1. orthorhombic Sr3In2Ge (021) (space group #63), terminated by Sr over SrGe and In: r2SCAN surface energy 0.70 J/m2